DFT-PBEsol run on Au₂Sb in Fm3̄m, no. 225 finished: heat of formation = 0.10 eV atom⁻¹
SevenNet-l3i5+D3(BJ) (machine-learned potential) run on Al₅PAsSb₃ in Imm2, no. 44 finished: heat of formation = -0.22 eV atom⁻¹